hexagonal Tc2N in P63/mmc, no. 194, (0001) facet
functional: DFT (PBEsol)
work function: 5.78 eV

cubic ZrCa6S8 in Fm-3m, no. 225
functional: r2SCAN meta-GGA
density: 2.70 g/cm³
energy above competing phases: -6 meV/atom
cohesive energy: 5.12 eV/atom

trigonal Hg5TeS4 in P3m1, no. 156
functional: r²SCAN+rVV10
net magnetic moment: 0.00 μB/atom

Nb3Te2 in I4/mmm
functional: optB86b-vdW
volume: 22.4 Å³/atom

tetragonal AlIn3Sb4 in I-42m, no. 121
functional: r²SCAN+rVV10
lattice thermal conductivity along a at 300 K by the Boltzmann equation in r2SCAN: 12.10 W/(m K)
lattice thermal conductivity along b at 300 K by the Boltzmann equation in r2SCAN: 12.10 W/(m K)
lattice thermal conductivity along c at 300 K by the Boltzmann equation in r2SCAN: 10.70 W/(m K)
free path beyond which half of the heat is carried at 300 K by the Boltzmann equation in r2SCAN: 312.9 nm
mean lattice thermal conductivity with one isotope of each element at 300 K by the Boltzmann equation in r2SCAN: 11.69 W/(m K)
share of the heat-carrying phonons' scattering that is by four-phonon collisions at 300 K by the Boltzmann equation in r2SCAN: 19.2 %

Ga4Se in I4/m
functional: Meep, on r²SCAN+rVV10
wire-grid extinction ratio at 193 nm: 6.7 dB
wire-grid transmittance at 193 nm: 27 %

P2Te3O11 in P21/c
functional: r²SCANh
net magnetic moment: 0.00 μB/atom

monoclinic As16S17 in P2, no. 3, (111) facet
functional: r²SCAN+rVV10
surface energy: 0.14 J/m2

tetragonal CuYSb2 in P4/nmm, no. 129
functional: r²SCAN+rVV10
ratio of the second-greatest to the greatest of the three principal plasma energies: 1
share of sunlight that a flat surface absorbs: 45 %
transmittance of daylight through a film 200 nm thick: 0.00 %
plasmonic quality −ε1/ε2 at 555 nm: 0.00
reflectance at 555 nm: 49 %
contrast of the reflectance between polarisations at 555 nm: 4 points

cuspidine-type Ga2Gd4O9, (011) facet
functional: r2SCAN meta-GGA
ionization energy: 5.41 eV

BiInTa2O8 in P-1
functional: r²SCAN+rVV10
formation energy: -2.55 eV/atom

LaNiGe2 in Cmcm
functional: r2SCAN meta-GGA
width of the hyperbolic range of photon energy: 0.00 eV
chroma C*: 4
lightness L*: 73.8
redness a*: -1
yellowness b*: 4
least plasma energy over polarisations: 3.30 eV

orthorhombic Sn7Co2La3 in Cmmm, no. 65
functional: r²SCAN+rVV10
density: 7.76 g/cm³
energy above competing phases: 3 meV/atom
cohesive energy: 4.50 eV/atom
states at Fermi level: 0.61 per eV per atom

monoclinic AlGaO3 in C2/m, no. 12, (100) facet
functional: r2SCAN meta-GGA
surface energy: 0.84 J/m2

perovskite calcium zirconium sulfide in Pnma, no. 62
functional: derived from AMSET without the carriers' screening of phonons (r²SCAN's bands fitted to HSE06's, with spin-orbit coupling), and from the phonons' Boltzmann equation (r²SCAN+rVV10)
peak figure of merit with holes at 600 K for the lattice scaled from 300 K: 0.158

tetragonal SnCaF4 in P4/mmm, no. 123
functional: perturbation theory (r²SCAN)
electronic permittivity, as AMSET was given it: 3.0